At the HSE06 level, ordered LiZnAs0.5P0.5 (space group #115) (remark: doubtful: it includes the strain energy of another functional's geometry) shows an E_mix (ref. LiZnP and LiZnAs, both F-43m) of 4.479 meV atom⁻¹.
At the WC level, ordered LiZnAs0.25P0.75 (space group #215) (remark: doubtful: it includes the strain energy of another functional's geometry) shows an E_mix (ref. LiZnP and LiZnAs, both F-43m) of 3.536 meV atom⁻¹.